Computed values

gaseous Si(O)MeCl, name: chloro(methyl)oxosilicon by ωB97X-D3(BJ) -> Hirshfeld charge q(Si) 0.54 e, Hirshfeld charge q(O) -0.47 e, q_Hirshfeld(CH₃) 0.01 e, Hirshfeld charge q(Cl) -0.08 e
gaseous Si(tBu)F3⁺, doublet, cation of: (tert-butyl)trifluorosilane by ωB97X-D3(BJ) -> Hirshfeld charge q(Si) 0.72 e, Hirshfeld partial charge of the t-Bu group 0.65 e, Hirshfeld atomic charge of each F -0.12 e, unpaired spin population on silicon from Hirshfeld analysis 0.19, Hirshfeld spin population on the tert-butyl ligand 0.73, per-atom F Hirshfeld spin population 0.03
gaseous SiCl2(NMe2)2⁻, doublet, anion of: dichlorobis(dimethylamino)silane by ωB97X-D3(BJ) (remark: the ion is at best metastable) -> Hirshfeld charge q(Si) 0.25 e, Hirshfeld atomic charge of each Cl -0.36 e, charge per NMe2 ligand (Hirshfeld) -0.27 e, unpaired spin population on silicon from Hirshfeld analysis 0.55, per-atom Cl Hirshfeld spin population 0.17, spin population per NMe2 group (Hirshfeld) 0.06
gaseous SiH3(OEt), name: ethoxysilane by ωB97X-D3(BJ) -> Hirshfeld charge q(Si) 0.38 e, algebraically smallest Hirshfeld (stockholder) charge on one hydrogen atom bound solely to the central silicon -0.08 e, max. Hirshfeld charge per terminal H on central Si -0.07 e, ethoxide ligand charge (Hirshfeld) -0.15 e
gaseous Si(NEt2), name: (diethylamido)silicon by ωB97X-D3(BJ) -> Hirshfeld charge q(Si) 0.04 e, diethylamido (NEt2) Hirshfeld group charge -0.04 e, unpaired spin population on silicon from Hirshfeld analysis 0.87, Hirshfeld spin population on the NEt2 ligand 0.13
gaseous SiI2, name: diiodosilylene by ωB97X-D3(BJ) -> Hirshfeld charge q(Si) 0.18 e, Hirshfeld atomic charge of each I -0.09 e
gaseous Si(CF3)Cl, name: chloro(trifluoromethyl)silicon by ωB97X-D3(BJ) -> Hirshfeld charge q(Si) 0.30 e, Hirshfeld charge of the trifluoromethyl group -0.20 e, Hirshfeld charge q(Cl) -0.10 e
gaseous SiH2(OH2), name: aquadihydridosilicon by ωB97X-D3(BJ) -> Hirshfeld charge q(Si) -0.03 e, algebraically smallest Hirshfeld (stockholder) charge on one hydrogen atom bound solely to the central silicon -0.13 e, max. Hirshfeld charge per terminal H on central Si -0.12 e, Hirshfeld charge on the aqua ligand 0.29 e
gaseous Si(CF3)4⁺, doublet, cation of: tetrakis(trifluoromethyl)silane by ωB97X-D3(BJ) (remark: the ion is at best metastable) -> Hirshfeld charge q(Si) 0.42 e, least positive Hirshfeld charge on one trifluoromethyl ligand 0.05 e, most positive Hirshfeld charge on one trifluoromethyl ligand 0.44 e, unpaired spin population on silicon from Hirshfeld analysis 0.22, lowest Hirshfeld spin population on one trifluoromethyl ligand 0.04, highest Hirshfeld spin population on one trifluoromethyl ligand 0.67
gaseous Si(NMe2)3, name: tris(dimethylamido)silicon by ωB97X-D3(BJ) -> Hirshfeld charge q(Si) 0.30 e, charge per NMe2 ligand (Hirshfeld) -0.10 e, unpaired spin population on silicon from Hirshfeld analysis 0.63, spin population per NMe2 group (Hirshfeld) 0.13
gaseous SiFCl3⁻, doublet, anion of: trichlorofluorosilane by ωB97X-D3(BJ) -> Hirshfeld charge q(Si) 0.19 e, Hirshfeld charge q(F) -0.24 e, min. signed Hirshfeld charge on one Cl atom -0.35 e, highest Hirshfeld charge on any Cl atom -0.24 e, unpaired spin population on silicon from Hirshfeld analysis 0.54, unpaired spin population on fluorine from Hirshfeld analysis 0.02
gaseous SiBrI2⁻, singlet, anion of: bromodiiodosilyl radical by ωB97X-D3(BJ) -> Hirshfeld charge q(Si) -0.06 e, Hirshfeld charge q(Br) -0.30 e, Hirshfeld atomic charge of each I -0.32 e
gaseous SiCpH3, name: (cyclopentadienyl)silane by ωB97X-D3(BJ) -> Hirshfeld charge q(Si) 0.31 e, Hirshfeld (stockholder) charge of coordinated cyclopentadienyl -0.07 e, Hirshfeld partial charge of each terminal H ligand at the Si center -0.08 e
gaseous SiH2(tBu)⁺, singlet, cation of: (tert-butyl)dihydridosilicon by ωB97X-D3(BJ) -> Hirshfeld charge q(Si) 0.59 e, Hirshfeld partial charge of each terminal H ligand at the Si center 0.00 e, Hirshfeld partial charge of the t-Bu group 0.42 e
gaseous SiMe2(NHtBu), name: (tert-butylamido)dimethylsilicon by ωB97X-D3(BJ) -> Hirshfeld charge q(Si) 0.26 e, Hirshfeld fragment charge per coordinated methyl group -0.09 e, Hirshfeld charge on the tert-butylamido ligand -0.08 e, unpaired spin population on silicon from Hirshfeld analysis 0.68, Hirshfeld spin density on each methyl ligand 0.07, Hirshfeld spin population on the tert-butylamido ligand 0.15
gaseous HNSi⁻, doublet, anion of: iminosilylene by ωB97X-D3(BJ) (remark: more diffuse functions might bind the anion more; the ion is at best metastable) -> Hirshfeld charge q(Si) -0.46 e, total Hirshfeld charge of the NH moiety -0.54 e, unpaired spin population on silicon from Hirshfeld analysis 0.87, Hirshfeld ρs(NH group) 0.13